Simulation summary

r²SCAN+rVV10 gives one Cl atom on defective freestanding ML 1H-WSe2 (single Se vacancy in the top plane) (remark: bonds of the sheet break open; the atom probably desorbs more easily than it passes) a zero-point correction to the barrier to pass through the sheet from where it lands (from above) of 0.00 eV. r²SCAN+rVV10 predicts that one S atom on suspended single-layer hexagonal BN containing a one-ring (six-atom) vacancy with 6 edge atoms each passivated by a single H (remark: bonds of the sheet break open; the atom probably desorbs more easily than it passes) has a ZPE correction to the sheet-crossing activation energy from the adsorbed state of 0.01 eV.